DFT results

Within ωB97X-D3(BJ), HfCl4 + CH3C(O)OH → Hf(CH3C(O)O)Cl3 + HCl (protonolysis, gas phase) is found to have an entropy of reaction at 298 K and 1 bar of -6.6 J/(mol K) and a ZPE contribution to the enthalpy of reaction of -12.7 kJ mol⁻¹.